crystal  system  method  remark  binding energy with respect to a gas-phase NH2 radical, positive when bound, with charge q = 0 before and after [eV]  binding energy (positive if bound) relative to a free NH2 radical (Fermi level at the VBM of 4H-SiC) [eV]  binding energy (positive if bound) relative to a free NH2 radical (Fermi level at mid-gap of 4H-SiC) [eV]  binding energy (positive if bound) relative to a free NH2 radical (Fermi level at the CBM of 4H-SiC) [eV]
C dangling bond (backed by three Si) with added NH2 near the interface of SiO2 on the polar faces of 4H-SiC  depth 0.9 Å in the 4H-SiC, SiO2 on C-face (000-1), interface 2  r2SCAN  one site in one model; the site was built around H, so may be tight; a lower structure may be missing; not checked against measurements  2.74  3.06  2.74  1.59